Calculated properties

tetragonal La4Zn (space group #139) by GGA-PBEsol → volume 30.5 Å³/atom
trigonal TlMgYCl6 (space group #149) by HSE → bulk modulus 17 GPa
tetragonal Au2AgZn (space group #123), 16 GPa by GGA-PBEsol → volume 14.7 Å³/atom
rock-salt InSe (space group Fm-3m) by TASK → density of states within about 0.2 eV of the Fermi level 0.449 states/eV per atom, mean Fermi velocity 8.689 10⁵ m/s
rhombohedral Hf2CS (space group #160) by PET-OMat-S (machine-learned potential) → elastic constant C44 143.8 GPa, Poisson's ratio (Hill average) 0.211, longitudinal speed of sound in a polycrystal 5.548 km/s, transverse speed of sound in a polycrystal 3.357 km/s, elastic Debye temperature 448.9 K
orthorhombic CsRbPb2I6 (space group #31) by GGA-PBEsol (remark: without LO-TO splitting) → highest zone-center phonon frequency 117 cm-1
tetragonal Ba6ZrSe6S2 (space group #139) by HSE (remark: doubtful: it includes the strain energy of another functional's geometry) → energy of mixing from Ba6ZrS8 and Ba6ZrSe8 in the Fm-3m structure 8.436 meV/atom
tetragonal CoNi2Cu (space group #123) by SCAN (remark: doubtful: it includes the strain energy of another functional's geometry) → formation energy 0.01 eV/atom
orthorhombic In2GeSTe2 (space group #42) by GGA-PBEsol → lattice constant a 5.924 Å, lattice constant b 5.930 Å, lattice constant c 17.57 Å, density 6.342 g/cm³, mean distance to the nearest neighbour 2.786 Å, mean distance from Ge to its nearest neighbour 2.572 Å
tetragonal BePd2 (space group #139) by r²SCAN → resistivity times mean free path, ρλ (in the basal plane) 8.872 10⁻¹⁶ Ω m², resistivity times mean free path, ρλ (along c) 10.05 10⁻¹⁶ Ω m²
B2 MnPd, biaxial ε∥ = +2%, (110) plane by mBEEF (remark: not the ground state) → net magnetic moment 2.34 μB/atom
CsBrF2 (space group Pnnm) by r²SCAN+D3(BJ)-ATM → mean electronic relative permittivity 2.308, long-wavelength refractive index (mean over directions) 1.519